With LC-ωPBE-D3(BJ)/SMD//B3LYP-D4, we obtain for neutral Si–O bond hydrolysis in Si(OSiH₃)(OH)₂–OSiH₃ (SiO₂ cluster model) in water (2 further explicit waters, in pure water, an alternative to the lowest path found, associative path) (remark: this method missed its lab check) an effective activation Gibbs energy at 25 °C (maximum rise above the lowest preceding minimum, reactants included) of 94.2 kJ/mol. With HSE06 ΔSCF on r2SCAN+rVV10 geometries, we obtain for a C atom (bonded to H and 2 C, and to Hf of the surface; one of 2 alike) of intact adsorbed Ru(EtCp)2 on bare (001) surface of monoclinic HfO₂ (coverage 0.95 per nm²) (remark: its lab check passed, but had no case like this; the surface is metastable, as it has a lower form; partly dissociated, with a bond stretched by over 18%; a bond of the surface opens) a C 1s binding energy (referenced to the vacuum level of the adsorbate-free surface, calibrated to one measured line) of 289.89 eV. Calculations on a Ga atom (bonded to 4 O; 3.85 Å from the defect) at an O vacancy with one H 4.2 Å away (charge -1; as H on metal; the missing O was bonded to 4 Zn; the metals nearest to the vacant site are Zn at 1.5 Å, Zn at 1.7 Å, In at 2.1 Å, Zn at 2.7 Å and Zn at 3.3 Å) in amorphous multicomponent oxide with In, Ga and Zn cations in a mole ratio of 1:1:4 with HSE06 on r2SCAN geometries (remark: such values missed their lab check; a learned potential made the glass; it may ionize in a larger cell; metals trap two of the electrons, and in HSE06 such forms are almost never as stable as charge +1) yield a C_Q (e²qQ/h) of ⁷¹Ga of -14.5 MHz. With RPBE//r2SCAN+rVV10, we obtain for the reaction 1/2 Cl2(g) → Cl(surface) on Cl-covered Ta(110) at a coverage of 19.6 Cl atoms/nm², starting from the clean surface (0.92 nm² cell) (remark: r2SCAN+rVV10 missed its lab check; a rebuilt layer, which a real surface needn't reach) an integral reaction energy at this coverage, averaged from zero coverage of -1.67 eV and a mean ΔE_rxn from 13.0 nm⁻² up to this coverage of -1.03 eV. With DFT (r2SCAN), we obtain for InAlP2 (P-4m2) with C on 3.12% of the In sites (3.4×10²⁰ cm⁻³) (ordered alloy, periodic array of neutral dopants, at the undoped r2SCAN lattice, site symmetry m, no spin-orbit coupling) (remark: not checked against measurements; another form is close in energy, and other methods may prefer it) an atom-projected weight of C at the conduction band edge EC of 0.9 % and a conduction band edge spin splitting (minority minus majority) of 0.004 eV. With r2SCAN+rVV10, we obtain for a single Rh atom adsorbed at the B step edge (triangular microfacet) of Pd(111) (remark: this method missed its lab check on barriers; the adatom is metastable, as it's lower once it enters or rearranges the surface; the slab's magnetism may be an artefact) a hop barrier on the terrace at the top of the step of 0.064 eV, a ledge diffusion barrier, hopping at the foot of the step of 0.437 eV, a step-down diffusion barrier via the hopping mechanism, relative to the upper-edge site of 0.711 eV, an ES barrier for descent by hopping, E_saddle(step) − E_saddle(terrace) of 0.647 eV, a push-out barrier for step descent, from the upper edge of 0.085 eV and a ΔEES for the exchange mechanism, ETS(descent) − ETS(terrace) of 0.021 eV. With DD-PBE0, we obtain for the O-site F dopant in amorphous InGaZnO (In/Ga/Zn = 1/3/2) (at an O site originally bonded to Ga at 1.84 Å, Zn at 1.88 Å, In at 2.22 Å) (remark: a learned potential made the glass; not checked against measurements; one site in one model) a Fermi level, counted upwards from the conduction band minimum, at which the ion takes two electrons and parts into a neutral O vacancy and a distant ion (charge +1) of -0.19 eV. Calculations on Mo on Zn's site in wurtzite ZnO (space group P63mc) (charge +2, spin 1, about C3v symmetry, nucleus: Zn with 4 O at 1.93 to 2.05 Å, 3.36 Å from the atom with the most spin, mean of 6 alike) with DD-PBE0 on HSE06 geometries yield a ⁶⁷Zn quadrupolar coupling constant CQ of 20.0 MHz and a net unpaired spin inside the atomic Voronoi polyhedron of 0.002 electrons. Calculations on substitutional Fe on the Ga site in zinc blende GaAs (space group F-43m) with DD-RSH-CAM (remark: unreliable, as a larger cell changes the relaxation energy greatly; this method missed its lab check on levels) yield a Franck–Condon shift for electron capture at charge 0 of 0.11 eV. With ωB97M-V//ωB97X-D3(BJ), we obtain for the gas-phase ligand-exchange reaction Ru(CH₃)₂Cl₂ + Al(CH₃)₃ → Ru(CH₃)₃Cl + Al(CH₃)₂Cl (remark: not checked against measurements) a H(TS) − H(separated reactants) at 298 K for triplet step 2 of 2 of -92.3 kJ/mol. Calculations on an O atom (bonded to 1 In and 2 Ga; 3.44 Å from the defect) at an O vacancy with one H 2.7 Å away (charge -1; as H on metal; the missing O was bonded to 1 Ga and 2 Zn; the metals nearest to the vacant site are Ga at 1.4 Å, Zn at 1.8 Å, Ga at 2.9 Å, Zn at 3.4 Å and Ga at 3.7 Å) in reduced-density amorphous InGaZnO₄ (ρ = 5.53 g cm⁻³) with DFT (r2SCAN) (remark: not checked against measurements; a learned potential made the glass; metals trap two of the electrons, and in HSE06 such forms are almost never as stable as charge +1; without the cell's charged background, about 0.2 eV higher per unit of positive charge; with the core hole its sign may differ) yield a ΔEB(O 1s, initial state) with respect to the pristine-film O average of 0.17 eV and a ΔEB(O 1s, initial state) with respect to the same site in the defect-free cell of -0.13 eV. With DFT (r2SCAN), we obtain for substitutional Co on the La site in hexagonal La₂O₃ (space group P-3m1) (net spin 5 μB at charge +3 and 6 μB at charge +2) (remark: the same atoms are lower as another defect; may be a broken-symmetry spin state; the spin is unsure; one charge would lose its carrier to a band; the host also self-traps holes; from an extrapolated curve; such barriers missed their lab check, and real ones can be far lower) a classical thermal barrier for hole capture from the 1D configuration-coordinate model, starting charge state +2 of 0.25 eV and an activation barrier for capture of a hole at charge +2, Marcus model of 0.24 eV. Calculations on a Si dangling bond (backed by two Si and one Ge, a model of the Pb1 centre) near the interface of SiO2 on Si0.75Ge0.25(001) strained to Si (1.0 Å into the Si0.75Ge0.25 from interface 1, total charge 0, reaction: Si-H → bare Si + H on a nearby anion) with DFT (r2SCAN) (remark: one path at one site in one model; the same calculation in HSE06 missed its lab check) yield a forward energy barrier of 2.80 eV, a reverse energy barrier of 0.30 eV and a reaction energy ΔEr (EFS − EIS) of 2.50 eV. Calculations on the band of the rock of CH3 bonded to N (mixed with the rock of CH3 bonded to C; N-C stretch of CH2 bonded to C and N; the higher in wavenumber of 2 such; 6 modes per cell) at the reacting site after the step Hf(NEtMe)4 → Hf(NEtMe)3* + NEtMe* on bare Ge(100), with buckled dimers (p(2×2)) (1.3 nm² cell) with r2SCAN+rVV10 (remark: the product may have lower forms) yield a fraction of the band's vibrational character from the assigned motion of 39 %. Calculations on one H2 molecule in ZrSiO₄ glass (at one cell's bottleneck, in a ring of 3 Zr, 2 Si and 5 O atoms, centred 1.6 Å from the nearest atom of the undisturbed glass, closest contact H to O 1.98 Å) with r2SCAN+rVV10 (remark: a learned potential made the glass; bonds of the glass change) yield a jump length across the barrier of 2.6 angstrom, a maximum net displacement of a glass atom in the jump over the barrier of 0.4 angstrom, a hopping barrier for that one jump from its shallower minimum, using coarser settings of 0.27 eV and a diffusion barrier of that individual hop from its more stable site, with coarser settings of 0.80 eV. With binary-encounter-Bethe (BEB) theory on G0W0 levels//ωB97X-D3(BJ), we obtain for gaseous GeFI (name: fluoroiodogermylene) (remark: this method missed its lab check) a maximum total electron-impact ionization cross section of 9.86 Å². With LAK on r2SCAN geometries, we obtain for an In atom (bonded to 5 O; to 6 O without the defect; 2.39 Å from the defect) at an O vacancy (charge +2; the missing O was bonded to 1 In, 1 Ga and 1 Zn; nearest metals Ga at 1.8 Å, Zn at 2.1 Å, In at 2.4 Å, Zn at 3.3 Å and In at 3.4 Å) in amorphous multicomponent oxide with In, Ga and Zn cations in a mole ratio of 5:1:3 (remark: such values missed their lab check, which had only other elements; a learned potential made the glass) a ¹¹⁵In nuclear quadrupole coupling constant (C_Q) of 133 MHz. Calculations on interstitial O at the P core of the 30° Shockley partial in InP (space group F-43m) (Burgers vector 1/6⟨112⟩, line along ⟨110⟩, glide plane (111), core structure: glide set, with its core atoms paired along the line, one defect per 16.7 Å of line) with dielectric-dependent r2SCAN hybrid on r2SCAN geometries (remark: the same calculation in r2SCAN missed its lab check in Si) yield a defect–dislocation binding energy for q = 0, positive for attraction of 0.90 eV. With DFT (r2SCAN), we obtain for a free-standing 0.68 nm thick (11-20) film of Ru (space group P63/mmc) (5 atomic layers, with 5 F atoms/nm² adsorbed in an ordered layer on the top face, 300 K, current along [1-100]) (remark: not checked against measurements; magnetic here, unlike the bulk, perhaps spuriously; functionals differ widely on its moments) a width-normalized ballistic conductance of 5.52 G₀/nm, a conductance per unit cross-section in the ballistic limit of 0.631 ×10¹⁵ S/m², a (G_bal/A)/(G_bal/A)_bulk of 0.449, a CRTA conductivity divided by the bulk value at identical τ of 0.142, a percentage of ballistic conductance carried by majority-spin electrons of 52 % and a ballistic conductance ratio G/G_clean (same crystallographic direction) of 0.909. Calculations on NaTaO₃ (perovskite) ((001) film at +2% biaxial strain, space group Amm2, pseudocubic axes a ≤ b) with DFT (LDA) (remark: the same calculation in r2SCAN+rVV10 missed its lab check; the cell is polar, so this may be a frozen ferroelectric's response; its symmetry isn't settled; r2SCAN+rVV10 missed a lab check of how strain shifts anatase's soft mode; the soft mode is very sensitive to the pseudopotentials) yield a soft TO mode frequency for E ∥ a of 57 1/cm, a frequency of the soft mode polarized along b of 50 1/cm, a polar soft-mode frequency ωSM along c of 14 1/cm, a relative weight of the soft mode in the phonon part of the permittivity (E ∥ a) of 0.87, a soft-mode fraction of the ionic dielectric tensor component ε_ion,bb of 0.86 and a soft-mode fraction of the ionic dielectric tensor component ε_ion,cc of 0.17. With rev-vdW-DF2 on r2SCAN+rVV10 geometries, we obtain for the reaction B-C + CH3OH → B-OCH3 + H-C of one molecule with one B-C bond in amorphous Si₂₈B₂₄N₅₄C₈H₁₀ cell representing SiBCN with 8 at.% H (at one 1.42 Å bond picked for a low product, with the attacked B bonded to 1 N and 1 C, and the leaving C to 1 B and 2 Si at angles of 117° and 125° to the bond) (remark: the same calculation in r2SCAN+rVV10 missed its lab check on reaction energies; the glass is a bond-switching model; this glass's gap and easiest reactions may be those of defects; the molecule splits at another bond first; the attacked bond doesn't fully break) a product-state energy with the free molecule plus empty glass as the zero of energy (negative = more stable) of -2.22 eV. Calculations on gaseous RuOCl4 with ωB97X-D3(BJ) yield a permanent dipole moment of 1.09 D. Calculations on a surface Al atom (bonded to 8 Al, and to Co of the adsorbate; 0.2 Å above the adsorbate-free surface's top heavy atom; one of 2 alike) beside the adsorbed product of the step CCTBA → CO* + C11H10Co2O5* (CCTBA dissociates at its Co-C bond) on Al(111) (clean surface) (coverage 0.91 per nm²) with r2SCAN+rVV10 (remark: the product may have lower forms) yield a smallest bond length d(Al–Al) of 2.79 angstrom, a longest Al–Al bond of 3.01 angstrom and an Al–Co bond length to the adsorbate of 2.72 angstrom. With DFT (r2SCAN), we obtain for an O atom (bonded to 1 In and 2 Ga; 2.89 Å from the defect) at interstitial H (charge -1; as a hydroxyl; nearest metals In at 2.4 Å, Ga at 2.4 Å, Ga at 2.5 Å, Ga at 2.8 Å and Ga at 3.1 Å) in amorphous In-Ga-O with In:Ga = 1:1 (remark: not checked against measurements; a learned potential made the glass; it may ionize in a larger cell; metals trap two of the electrons, and in HSE06 such forms are almost never as stable as charge +1; without the cell's charged background, about 0.2 eV higher per unit of positive charge; with the core hole its sign may differ) a ΔEB(O 1s, initial state) with respect to the pristine-film O average of -0.01 eV and a ΔEB(O 1s, initial state) with respect to the same site in the defect-free cell of -0.02 eV.